{"formula": "tetragonal PbTiO3:Y (Y_Ti at a head-to-tail 90° DW, wall plane (101))", "case": "q = -1, defect site (0.5, 0.5, 0.5) in the nonpolar parent cell, 89 Å² of wall per defect", "xc": "r2SCAN+rVV10", "minimum bond length at Y in the minimum-energy configuration at the domain wall [Å]": 2.12, "QTAIM (Bader) net charge of Y at its lowest-energy position at the domain wall [e]": 2.21, "shortest bond distance around Y in the more stable domain [Å]": 2.11, "Bader charge on Y in the energetically favored domain [e]": 2.20}